First-principles data

Crystal; Space group; System; Method; Result
C49 ZrSi₂; -; -1.5% strain applied along the [100] axis; r²SCAN; lowest q = 0 optical phonon frequency ν_opt (minus sign if imaginary) 154.3 cm-1
wolframite-type ScNbO₄; P2/c, #13; (001) plane strained biaxially by +3%; r²SCAN; "lowest q = 0 optical phonon frequency ν_opt (minus sign if imaginary) 126.0 cm-1; average electronic part of the relative permittivity 4.940; directionally averaged long-wavelength refractive index 2.223"
LaPdGeN; P4/nmm, #129; -; MACE-MPA-0 (machine-learned potential); lowest q = 0 optical phonon frequency ν_opt (minus sign if imaginary) 72.10 cm-1
Ti-Hf-Ga compound Ti₂HfGa₅; I4mm, #107; -; PET-OMat-S (machine-learned potential); lowest q = 0 optical phonon frequency ν_opt (minus sign if imaginary) 59.77 cm-1
Mg₂GeO₄; Imma, #74; uniaxial [001] strain of +2%, laterally clamped; PBEsol; lowest q = 0 optical phonon frequency ν_opt (minus sign if imaginary) 149.0 cm-1
Li2PbSnCl6; R3; -; PBEsol; "lowest q = 0 optical phonon frequency ν_opt (minus sign if imaginary) 56.50 cm-1; average electronic part of the relative permittivity 4.129; directionally averaged long-wavelength refractive index 2.032; birefringence Δn (ne − no) -0.031"
vanadium niobium carbide V₄NbC₄; I4/m, #87; -; PBEsol; lowest q = 0 optical phonon frequency ν_opt (minus sign if imaginary) 151.6 cm-1
cadmium zinc selenide CdZn₂Se₃; Imm2, #44; external pressure of 1 GPa; PBEsol; lowest q = 0 optical phonon frequency ν_opt (minus sign if imaginary) 47.80 cm-1
calcium niobium oxide Ca₃Nb₂O₈; C2/m, #12; -; PET-OMat-S+D3(BJ) (machine-learned potential); lowest q = 0 optical phonon frequency ν_opt (minus sign if imaginary) 39.31 cm-1
ZrSn3Se8; P2/m; on the lattice of VSn3Se8; rVV10; lowest q = 0 optical phonon frequency ν_opt (minus sign if imaginary) 28.62 cm-1
full-Heusler Co₂MnGa; -; (111)-plane biaxial strain: +2%, cell clamped out of plane; r²SCAN; lowest q = 0 optical phonon frequency ν_opt (minus sign if imaginary) 195.3 cm-1
CdI2-type NiO₂; -; +3.6% shear deformation between [11̄00] and [0001]; HSE06+D3; lowest q = 0 optical phonon frequency ν_opt (minus sign if imaginary) 574.5 cm-1
Hf-Pt-Al compound Hf₆PtAl₂; P6̄2m, #189; (112̄0) plane strained biaxially by -3%; SevenNet-0 (machine-learned potential); lowest q = 0 optical phonon frequency ν_opt (minus sign if imaginary) 45.88 cm-1
cesium potassium niobium oxide CsKNb₂O₆; R3m, #160; -; PBEsol; "lowest q = 0 optical phonon frequency ν_opt (minus sign if imaginary) 139.9 cm-1; average electronic part of the relative permittivity 5.234; directionally averaged long-wavelength refractive index 2.288; birefringence Δn (ne − no) -0.148"
NaSbO₂; C2/c, #15; -; r2SCAN+D4; "lowest q = 0 optical phonon frequency ν_opt (minus sign if imaginary) 60.17 cm-1; average electronic part of the relative permittivity 4.183; directionally averaged long-wavelength refractive index 2.045"
Sn₂Ge₅Si; P3m1, #156; +3% strain applied along the [0001] axis; PET-OMat-S (machine-learned potential); lowest q = 0 optical phonon frequency ν_opt (minus sign if imaginary) 40.33 cm-1